DFT results

DFT-PBEsol gives neutral Sb$_{Rh}$ (site 2 of 3) in tetragonal Sr$_2$Rh$_4$Sn$_3$Sb [No. 115] (calculated in a cell of 30 atoms) a N(E) within ~0.4 eV of E$_F$ of 0.536 states/eV per atom.
WC predicts that tetragonal Ti$_5$AlPb$_2$ [No. 140] has a N(E) within ~0.4 eV of E$_F$ of 1.161 states/eV per atom.
DFT-r2SCAN gives monoclinic RuWPt$_4$Al$_8$ [No. 12] a N(E) within ~0.4 eV of E$_F$ of 0.448 states/eV per atom and an alloy formation enthalpy from the R-3m parent compounds RuPt$_2$Al$_4$ and WPt$_2$Al$_4$ of 6.357 meV per atom.
DFT-r2SCAN predicts that tetragonal Ba$_2$Au$_3$Sn$_4$Ge [No. 115] has a N(E) within ~0.4 eV of E$_F$ of 0.357 states/eV per atom.
DFT-HSE06 gives Pt3Al [P4/mbm] a N(E) within ~0.4 eV of E$_F$ of 0.407 states/eV per atom.
r2SCAN+D4 predicts that a neutral Lu vacancy (next to 2 S and 4 Se) in Lu4Se3S [Pm-3m] (32-atom cell) has a N(E) within ~0.4 eV of E$_F$ of 0.402 states/eV per atom.
DFT (LDA) gives Se substituting for S (site 2 of 3) in Sc5GeS5 [C2/m] (1 in 20) a N(E) within ~0.4 eV of E$_F$ of 0.231 states/eV per atom.
DFT-r2SCAN predicts that Hf3GeN2 [P63/mmc] has a N(E) within ~0.4 eV of E$_F$ of 0.297 states/eV per atom.
DFT-r2SCAN predicts that Ag substituting for Au (3-fold site) in Sr3Au4Al2 [C2/m] (1 in 12) has a N(E) within ~0.4 eV of E$_F$ of 0.515 states/eV per atom.
vdW-DF2 gives La$_{Ba}$ (10-fold site) in monoclinic BaIrO$_3$ [No. 15] (1-in-6 replacement) a N(E) within ~0.4 eV of E$_F$ of 0.585 states/eV per atom.
DFT-r2SCAN predicts that neutral V$_{Pd}$ in orthorhombic PdCuSn$_4$ [No. 69] (calculated in a cell of 24 atoms) has a N(E) within ~0.4 eV of E$_F$ of 0.400 states/eV per atom.
DFT-PBEsol predicts that a neutral B interstitial in Ti2Hf2MoC5 [R-3m] (40-atom cell) has a N(E) within ~0.4 eV of E$_F$ of 0.287 states/eV per atom.